First-principles data

## gaseous MoCp(CO)(NO)
PBE0-D3(BJ)//ωB97X-V results
singlet–triplet gap (ET − ES): 17.0 kJ/mol

## amorphous In-Zn oxide (In:Zn = 1:1), O atom (neighbours Zn at 1.96 Å (which has 4 O), In at 2.04 Å (5 O), In at 2.14 Å (5 O); 3.66 Å from the defect) at an O vacancy holding two H (charge +1; as two H on metals; the missing O was bonded to 2 In and 1 Zn; nearest metals Zn at 1.8 Å, In at 2.1 Å, In at 2.2 Å, In at 3.2 Å and In at 3.4 Å)
HSE06 on r2SCAN geometries results
remark: a learned potential made the glass; the structure isn't a minimum in HSE06; this form is never the stable one in HSE06
site-projected s spin magnetisation (PAW sphere): 0.001 electrons
np↑ − np↓ within the atomic PAW sphere: 0.040 electrons

## a-SiCN:H (21 at.% H, Si₄₆N₃₂C₂₆H₂₈), one NH3 molecule, at one cell's lowest site, centred 1.89 Å from the nearest atom of the undisturbed glass, closest contact H to H 1.30 Å, at rest
r2SCAN+rVV10 results
remark: the glass is a bond-switching model; bonds of the glass change; for the intact gas, which may also react with the glass
total Bader charge of the molecule: -0.08 e
longest intramolecular bond length: 1.069 angstrom
maximum displacement magnitude among the glass matrix atoms: 0.80 angstrom
glass deformation energy E_def: 2.11 eV

## Si(100)-2×1 slab with one NH₂ on every dimer atom on one side of the row and one H on every dimer atom on the other, reaction N-H* + GaMe3 → N-GaMe2* + CH4 (first ligand exchange), 1.18 nm² cell
HSE06-D3(BJ)//r2SCAN+rVV10 with a ωB97M-V cluster correction results
remark: r2SCAN+rVV10 missed its lab check on barriers
Ea (from the adsorbed state): 1.46 eV
TS energy relative to isolated reactants: 0.44 eV
back-reaction barrier from the surface-bound products: 2.08 eV
effective activation barrier E_eff (maximum height of any state above any preceding state, desorption included): 1.46 eV